First-principles data

formula	symmetry	case	theory	remark	result
amorphous indium-gallium oxide (3:1 In:Ga)	-	O atom (bonded to 3 In; 3.72 Å from the defect) at interstitial H (charge -1; as H on metal; nearest metals In at 1.9 Å, In at 2.0 Å, Ga at 2.7 Å, In at 3.2 Å and In at 3.2 Å)	DFT-r2SCAN	such values missed their lab check; a learned potential made the glass; usually not the lowest form at this charge; includes a lasting rearrangement of the glass	¹⁷O NMR quadrupolar coupling parameter C_Q 4.32 MHz; asymmetry parameter η of the electric field gradient tensor 0.70
pristine palladium (111) substrate	-	surface Pd atom (bonded to 9 Pd, and to O of the adsorbate; level with the adsorbate-free surface's top heavy atom; one of 3 alike) beside the adsorbed product of the step H2O → OH* + H* (H2O dissociates at a bond to H), coverage 0.95 per nm²	r2SCAN ΔSCF on r2SCAN+rVV10 geometries	the product may have lower forms	Pd 3d5/2 binding energy (referenced to the Fermi level, calibrated to one measured line) 334.97 eV; Pd 3d5/2 core-level shift with respect to the substrate line -0.12 eV; Pd 3d5/2 initial-state shift vs. the substrate line -0.10 eV; Pd 3d5/2 core-level shift from the substrate line (final-state part only) -0.02 eV
amorphous SiOₓ with x = 1.5 (modelled as Si44O66)	-	one HF molecule, at one cell's lowest site, centred 2.63 Å from the nearest atom of the undisturbed glass, closest contact H to O 1.70 Å, at rest	r2SCAN+rVV10	the glass is a bond-switching model	net Bader charge on the molecule -0.04 e; intramolecular bond length 0.952 Å; Δr_max of the host atoms 0.06 Å; glass-network distortion energy ΔE_dist 0.05 eV
germanium vacancy close to the Ge(001)/HfO₂ interface	-	4.7 Å into the Ge from interface 1, the upper (001) face of Ge against HfO2, at a site bonded to 4 Ge	DFT-r2SCAN	one site in one model; not converged with the cell's size; the same calculation in HSE06 missed its lab check	effective correlation energy U_eff at charge state 0 0.34 eV; effective correlation energy U_eff at charge state -1 0.10 eV; effective correlation energy U_eff at charge state -2 0.55 eV; effective correlation energy U_eff at charge state -3 0.28 eV
β-Si₃N₄ (0001) facet functionalized with NH₂ at 6.0/nm² and NH at 6.0/nm²	-	C atom (in C8H20N3W; bonded to N and 3 C; one of 2 alike) of the adsorbed product of the step N-W(NtBu)2(NMe2)* + NH3 → N-W(NtBu)2(NH2)* + HNMe2 (earlier: W(NtBu)2(NMe2)2 binds at N-H and loses NMe2 as HNMe2), coverage 0.67 per nm²	r2SCAN on r2SCAN+rVV10 geometries	the product may have lower forms	Bader charge on C in the ground state 0.46 e; net Bader charge of the core-ionized carbon atom, core-hole charge included -0.66 e; adsorbate Bader electron gain in the core-hole state (overstates charge transfer) 0.13; max–min spread in initial-state C 1s chemical shifts among like atoms 0.13 eV
La-doped HfO2/SiO2 on Si(001)	-	O atom (bonded to 2 Hf at 2.00 to 2.01 Å and 1 La at 2.32 Å; 4.9 Å from the defect's centre; 2.3 Å into the amorphous HfO2 from the SiO2/HfO2 interface nearest the channel's upper face) at an O vacancy with added H (charge +1; at the SiO2/HfO2 interface nearest the channel's upper face) in a stack	DFT-HSE06	one small model of the interface; includes a wider rearrangement of the stack; atoms move off their sites	q_O (IAO, ground state) -0.70 e
calcium-doped HfO₂ in the polar Pca2_1 phase, Ca on 6.25% of cation sites with compensating V_O on 3.12% of O sites	-	clamped to the polar phase's (001) plane at 0% biaxial strain, in its own lowest orientation, one quasi-random Hf30Ca2O62 cell	DFT-r2SCAN	not checked against measurements	relative energy (polar Pca2_1 film = 0) 0.0 meV per formula unit
gas-phase dissociative electron attachment e⁻ + VCp(OH) → VCp⁻ + OH	-	-	PBE0-D3(BJ)//ωB97X-D3(BJ)	not checked against measurements; a ground state's spin is unsure	thermodynamic threshold energy at 0 K 4.88 eV
gaseous Hmmp	-	name: 1-methoxy-2-methyl-2-propanol	binary-encounter-Bethe (BEB) theory on G0W0 levels//ωB97X-D3(BJ)	not checked against measurements	⟨σ_ion v⟩ for Maxwellian electrons at kT_e = 2 eV 2.5e-16 m³/s; ⟨σ_ion v⟩ for Maxwellian electrons at kT_e = 3 eV 2.5e-15 m³/s; ⟨σ_ion v⟩ for Maxwellian electrons at kT_e = 5 eV 1.9e-14 m³/s; ⟨σ_ion v⟩ for Maxwellian electrons at kT_e = 10 eV 1.1e-13 m³/s
atomic Pb on a single HfS₂ sheet (1T polytype, isolated adatom)	-	-	transition-state theory on r2SCAN+rVV10	this method missed its lab check on barriers; the search for paths was incomplete; may depend on the cell and k-mesh	k_hop per path along the easiest direction (T = 25 °C) 3.8e+06 s⁻¹; k_hop per path along the easiest direction (T = 100 °C) 5.8e+07 s⁻¹; k_hop per path along the easiest direction (T = 250 °C) 1.3e+09 s⁻¹; k_hop per path along the easiest direction (T = 400 °C) 7e+09 s⁻¹
conversion of adsorbed (CH₃)₂NNH₂ to adsorbed CH₃N(CH₂)NH₂ plus adsorbed hydrogen on Ru(0001) covered beforehand by 1.3 DMPD per nm²	-	1.59 nm² cell, dmpd: 2,4-dimethylpentadienyl	harmonic transition-state theory on r2SCAN+rVV10//rev-vdW-DF2	the same calculation in rev-vdW-DF2 missed its lab check on clean surfaces' barriers; any barrier to entering the layer is left out; may be too fast, as any rise to the separated fragments isn't counted	log10(reaction probability per collision from the gas) at 300 °C, site blocking by the layer ignored 0.0
reaction AlCl* → Al* + Cl* on Al/Cu-terminated θ-CuAl2(101)	-	-	harmonic transition-state theory on r2SCAN+rVV10//rev-vdW-DF2	the same calculation in rev-vdW-DF2 missed its lab check on barriers	decadic logarithm of the forward rate coefficient in s⁻¹ at 200 °C 7.1; decadic logarithm of the forward rate coefficient in s⁻¹ at 300 °C 8.0; decadic logarithm of the forward rate coefficient in s⁻¹ at 400 °C 8.6; base-10 logarithm of the per-site reverse rate constant in s⁻¹ at 300 °C and unit coverages 7.1; log10 of the reactive sticking coefficient at 300 °C 0.0
niobium	Im3̄m, #229	diffusion of Nb-site In via Nb vacancies, path: the lowest for long-range travel	DFT-r2SCAN	a rival form or path lies close; the same calculation in PBEsol missed its lab check	lowest eigenvalue of the saddle-point elastic dipole tensor relative to the orientation-averaged ground state (positive for lattice expansion) -4.6 eV; middle eigenvalue of ΔP = P_saddle − ⟨P_ground state⟩, with ⟨ ⟩ the average over orientations (positive for lattice expansion) 1.2 eV; maximum eigenvalue of the elastic dipole difference P_saddle − ⟨Pgs⟩, with ⟨ ⟩ the average over orientations (positive = expansive) 3.2 eV
Co atom inserted into amorphous Na₂Si₂O₅	-	charge 0, mean over cells	r2SCAN+rVV10 on r2SCAN geometries	not checked against measurements; a learned potential made the glass; an electronic state is unsure; a lower path may be missing	activation barrier for moving 10 Å from the ground-state site 1.84 eV
gaseous Cu(acac)(NCMe)	-	name: (acetonitrile)(acetylacetonato)copper	binary-encounter-Bethe (BEB) theory on G0W0 levels//ωB97X-D3(BJ)	not checked against measurements	⟨σ_ion v⟩ for Maxwellian electrons at kT_e = 2 eV 1.2e-15 m³/s; ⟨σ_ion v⟩ for Maxwellian electrons at kT_e = 3 eV 7.3e-15 m³/s; ⟨σ_ion v⟩ for Maxwellian electrons at kT_e = 5 eV 4e-14 m³/s; ⟨σ_ion v⟩ for Maxwellian electrons at kT_e = 10 eV 1.9e-13 m³/s
Al-terminated NiAl(100) slab with adsorbed acac	-	1.0 nm² cell, acac: acetylacetonate	rev-vdW-DF2	-	Φ(θ = 1.0 nm⁻²) 3.65 eV; mean Bader partial charge summed over each adsorbate, at 1.0 adsorbates per square nanometer -2.48 e; Φ(θ = 2.0 nm⁻²) 3.30 eV; mean Bader partial charge summed over each adsorbate, at 2.0 adsorbates per square nanometer -2.49 e; Φ(θ = 3.0 nm⁻²) 3.33 eV; mean Bader partial charge summed over each adsorbate, at 3.0 adsorbates per square nanometer -2.31 e